DFT results

| compound | system | method | remark | Q$_{Bader}$(adsorbate), net [e] | work function change upon adsorption [eV] |
|---|---|---|---|---|---|
| CoCp(CO)2 adsorbed on TiN(111), with a full layer of O in the places of the next N | not dissociated, surface concentration 1.08E14 cm-2 | r2SCAN+rVV10 | an idealized termination | 0.13 | -0.88 |